Simulation summary

We ran PBEsol on r2SCAN+rVV10 geometries on a freestanding HfO2 membrane with (112) faces and 5 cation layers, derived from the tetragonal P42/nmc polymorph (indices defined for lattice constants 3.6, 3.6, 5.2 Å, nothing adsorbed, not allowed to lower its symmetry) (remark: not checked against measurements; keeps its phase only while its symmetry is held) and found that its surface energy γ (mean of both faces) is 1.77 J/m², its ΔE vs. bulk monoclinic (P21/c) is 939.1 meV per cation and its magnitude of the vacuum-level offset between the two faces is 0.00 eV. When a free-standing (110) film of 8 cation layers cut from polar orthorhombic (Pca21) Hf0.5Zr0.5O2 (polar axis c, Hf and Zr in alternate planes, with 3 HCl taken up on each face per 37 Å² cell) is calculated with LDA on r2SCAN+rVV10 geometries (remark: not checked against measurements), the surface energy γ (mean of both faces, relative to the crystal and free HCl at 0 K) is -0.66 J/m², the E_rel w.r.t. monoclinic P21/c bulk and HCl(g) at 0 K is -146.8 meV per cation, the E_rel of the parent crystal (reference: bulk monoclinic P21/c) is 43.9 meV per cation and the mean HCl uptake energy per molecule, relative to the adsorbate-free film (negative if downhill) is -1.875 eV. We ran r2SCAN+rVV10 on rescaled PBEsol geometries on the (4 4 -1) surface of NiAl (Pm-3m) (unreconstructed, vicinal to (110), second lowest-energy edge termination in PBEsol at midway chemical potentials, whose least coordinated atom is Ni with 7 neighbours, with 0.5 fewer Al atoms per period than the crystal and its terraces would have) (remark: not checked against measurements) and found that its surface energy γ (chemical potentials midway between the pure elements' limits) is 2.31 J/m². We ran r2SCAN+rVV10//rev-vdW-DF2 on a (011) slab of Si2Zr (Cmcm) (outer planes as cut: Si/Zr/Si2/Zr at depths of 0.0/0.2/0.7/1.2 Å, axes: 3.7 × 14.8 × 3.7 Å) (remark: not checked against measurements; the surface reconstructs far from this termination) and found that its surface energy γ is 2.18 J/m². We ran one-shot HSE06 on r2SCAN+rVV10 orbitals and geometries on a free-standing (01-11) film of 6 cation layers cut from hexagonal (P-3m1) La2O3 (indexed on a 3.9 × 3.9 × 6.1 Å cell, bare) (remark: not checked against measurements) and found that its surface energy γ (mean of both faces) is 0.67 J/m² and its energy relative to the bulk hexagonal (P-3m1) phase is 191.7 meV per cation. We ran one-shot HSE06 on r2SCAN+rVV10 orbitals and geometries on a freestanding ZrO2 membrane with (112) faces and 6 cation layers, derived from the tetragonal P42/nmc polymorph (indices defined for lattice constants 3.6, 3.6, 5.2 Å, nothing adsorbed, not allowed to lower its symmetry) (remark: not checked against measurements; keeps its phase only while its symmetry is held) and found that its surface energy γ (mean of both faces) is 1.59 J/m² and its ΔE vs. bulk monoclinic (P21/c) is 707.6 meV per cation. We ran rev-vdW-DF2 on a (11-21) slab of Al3Ni2 (P-3m1) (outer planes as cut: Al/Ni/Al/Al at depths of 0.0/0.3/0.7/1.2 Å, axes: 4.0 × 4.0 × 4.9 Å) (remark: not checked against measurements) and found that its surface energy γ (at mid-range chemical potentials) is 1.99 J/m², its surface energy γ (Al-poor limit) is 2.03 J/m² and its surface energy γ (Al-rich limit) is 1.94 J/m². We ran PBEsol on r2SCAN+rVV10 geometries on a free-standing (11-20) film of 6 cation layers cut from α (corundum, R-3c) Al2O3 (indexed on a 4.8 × 4.8 × 13.0 Å cell, with 2 HF taken up on each face per 36 Å² cell) (remark: not checked against measurements) and found that its surface energy γ (mean of both faces, relative to the crystal and free HF at 0 K) is -0.02 J/m², its energy relative to bulk corundum (α phase, R-3c) and isolated HF at 0 K is -4.0 meV per cation and its mean HF uptake energy per molecule, relative to the adsorbate-free film (negative if downhill) is -2.416 eV. We ran HSE06 on r2SCAN+rVV10 geometries on an isolated ZnO(10-10) slab of 4 cation planes built from the P6_3mc wurtzite phase (clean surface) (remark: not checked against measurements) and found that its surface energy γ (mean of both faces) is 1.01 J/m², its total energy minus that of bulk wurtzite (B4, P63mc) is 263.8 meV per cation and its magnitude of the vacuum-level offset between the two faces is 0.01 eV. We ran rev-vdW-DF2 on the (010) surface of TiSi (Pnma) (axes: 6.5 × 3.6 × 5.0 Å) (remark: not checked against measurements) and found that its surface energy γ is 2.14 J/m². We ran HSE06 on r2SCAN+rVV10 geometries on a free-standing (112) film of 6 cation layers cut from anatase (I41/amd) TiO2 (bare) (remark: not checked against measurements) and found that its surface energy γ (mean of both faces) is 0.87 J/m² and its magnitude of the vacuum-level offset between the two faces is 0.01 eV. When a (100) slab of AlCu (C2/m) (outer planes as cut: Al/Al/Cu/Cu at depths of 0.0/0.3/1.2/1.3 Å, axes: 12.1 × 4.1 × 6.9 Å) is calculated with r2SCAN+rVV10//rev-vdW-DF2 (remark: not checked against measurements), the surface energy γ (at mid-range chemical potentials) is 1.79 J/m². When a (11-20) slab of NbSi2 (P6422) (outer planes as cut: Si2/Nb2Si2/NbSi2/Si2 at depths of 0.0/0.1/1.3/2.4 Å) is calculated with RPBE//rev-vdW-DF2 (remark: not checked against measurements), the surface energy γ is 1.83 J/m². We ran PBEsol on r2SCAN+rVV10 geometries on the 12-cation-layer free-standing (100) slab of NaCl-type GaN (Fm-3m) (clean surface) (remark: not checked against measurements) and found that its surface energy γ (mean of both faces) is 1.05 J/m², its total energy minus that of bulk wurtzite (B4, P63mc) is 970.1 meV per cation, its energy of the crystal that it was cut from relative to the bulk wurtzite (P63mc) phase is 873.2 meV per cation and its magnitude of the vacuum-level offset between the two faces is 0.00 eV. We ran LDA on rescaled PBEsol geometries on a (112) slab of Al3Sc (L12 structure, unreconstructed, vicinal to (111), second lowest-energy edge termination in PBEsol at midway chemical potentials, whose least coordinated atom is Al with 7 neighbours, with 0.33 fewer Sc atoms per period than the crystal and its terraces would have) (remark: not checked against measurements) and found that its surface energy γ (chemical potentials midway between the pure elements' limits) is 1.73 J/m².